First-principles data

Ti6AuSb [Pm-3, #200]; isotropic Eliashberg theory in PBEsol; Tc (isotropic Migdal–Eliashberg): 0.3 K
Fe2CuGe [F-43m, #216]; DFT-r2SCAN; Fermi velocity (RMS average): 2.72 10⁵ m/s; ωp↑² − ωp↓² (↑ majority spin, ↓ minority spin): 0.0 eV²
NaIrPbH6 [P3m1, #156]; DD-r2SCANH with spin-orbit coupling; smallest vertical gap relative to the band gap Eg, both from DD-r2SCANH: 0.31 eV
BaSr2 [P-3m1, #164]; anisotropic Eliashberg theory in PBEsol; Tc obtained by solving the anisotropic Eliashberg equations: 0.0 K
AlGe2Se [P-3m1, #164]; r2SCAN+rVV10; net spin moment: 0.00 μB/atom
rubidium metaborate [Fd-3m, #227]; DFT (LDA); static dielectric constant: 12.3
Cs2PtI4 [P4_2/mnm, #136]; DFT-HSE06; calculated energy band gap: 2.37 eV
Hg2InNbS2 [P-6m2, #187]; r2SCAN+rVV10; V/N: 22.1 Å3/atom